DFT results

Within TASK, an interstitial C atom close to the interface between SiO₂ and 4H-SiC(112̄0) (0.9 Å into the 4H-SiC from interface 1, bonded to 1 C + 2 Si at charge +2, bonded to 1 C + 3 Si at charge -2) (remark: one site in one model; shallow levels aren't counted; a lower state of another sort isn't counted; the defect moves or rebonds away from this site) is found to have a most stable defect charge state at the valence-band edge of 4H-SiC of 1 e and a thermodynamically stable charge state with the Fermi level at the 4H-SiC CBM of 0.00 e.